* CdZn4Te5 [P3m1]: DFT-PBEsol cell volume per atom 29.1 Å³ per atom
* CsTlGeCl5Br [Imm2]: PET-MAD-S 1.6 (machine-learned potential) cell volume per atom 29.2 Å³ per atom
* HfRuNiAl [F-43m]: DFT-r2SCAN cell volume per atom 14.6 Å³ per atom
* AgYSSe [R3m]: HISS cell volume per atom 22.9 Å³ per atom